Crystal	Space group	Method	Result
CmIn	P4/mmm	DFT (r2SCAN)	total magnetic moment 0.00 μB per formula unit
F1 Mo1 Te3 Ti1	P3m1	r2SCAN+rVV10	Te 5p orbital occupancy per atom 4.1; centre of gravity of the occupied Te 5p states with respect to the top of the valence band -3.28 eV; F 2p orbital occupancy per atom 5.6; centre of gravity of the occupied F 2p states with respect to the top of the valence band -6.98 eV
Zr2PdGa	Amm2	DFT (r2SCAN)	Ga 4p orbital occupancy per atom 2.5; normalized first moment of the occupied Ga 4p projected density of states about E_F -2.42 eV
C4H11Br2N	Pnma	r2SCAN+rVV10	⟨V_Bader⟩(C) 9.0 Å3; ⟨V_Bader⟩(H) 5.8 Å3; ⟨V_Bader⟩(N) 7.2 Å3; ⟨V_Bader⟩(Br) 37.9 Å3
ordered MgTe0.5Se0.5	I-42d	r2SCAN+rVV10	conduction-band density-of-states effective mass 0.20 mₑ; conduction band effective density of states N_c at 300 K 2.3e+18 per cm³; energy separation between the two lowest conduction bands 0.21 eV; hole effective mass m_h* 1.5 mₑ; m*_DOS,h 2.0 mₑ; effective valence band density of states (300 K) 7.1e+19 per cm³
InTiTe2	P-3m1	r2SCAN+rVV10	DOS at E_F with SOC 0.37 per eV per atom
Ga1 Pt1 Sr1	Pnma	DFT (r2SCAN)	average Bader charge of Sr 1.35 e; average Bader charge of Pt -1.51 e; average Bader charge of Ga 0.17 e
C12H13CdCl2N5	P-1	r2SCAN+rVV10	hole effective mass m_h* at 20° from [010] 8.3 mₑ; m_h* (18° from a) 15 mₑ
Ag1 Al3 Ca2 Zn4	P-4m2	DFT (r2SCAN)	ε″ (interband, 0.5 eV) 62; ε″ (interband, 0.75 eV) 32; ε″ (interband, 1 eV) 26; ε″ (interband, 1.25 eV) 18; ε″ (interband, 1.5 eV) 16; ε″ (interband, 2 eV) 11
B2 Ga1 Rh5	Immm	DFT (r2SCAN)	modulus of elasticity in shear 81.2 GPa; tensile modulus 219 GPa; Poisson's ratio 0.35; ρ_calc 10.3 g/cm^3; bulk modulus 234 GPa; universal anisotropy index (5G_V/G_R + K_V/K_R − 6) 1.2
Ag1 Pd1 Zn14	P4/mmm	DFT (r2SCAN)	unscreened free-electron (Drude) plasma energy 7.74 eV; minimum Drude plasma frequency over polarization directions 7.24 eV; energy of the lowest-lying plasmon 11.88 eV; plasmonic figure of merit −ε′/ε″ at 633 nm 1.4; α_s (opaque sample) 19 %; visible light transmittance of a 10 nm film 18 %
Na2 Nb2 O21 P6	P63/m	r2SCAN shifted to the HSE06 gap	refractive index at 589 nm (E ⊥ c) 1.74; index of refraction along c at a wavelength of 589 nm 1.67